DFT results

Task: estimate the HSE06 ΔSCF on r2SCAN+rVV10 geometries result for a surface Cu atom (bonded to O, and to O of the adsorbate; 0.6 Å below the adsorbate-free surface's top heavy atom) beside intact adsorbed EtOH on clean (111)-oriented Cu2O surface (at a coverage of 0.81/nm²) (remark: its lab check passed, but had no case like this; another termination may be more stable; the surface is metastable, as it has a lower form; includes a rearrangement of the slab; less sure for a transition metal in a compound).
Answer: Cu 2p3/2 chemical shift referenced to the substrate's own Cu 2p3/2 line 0.31 eV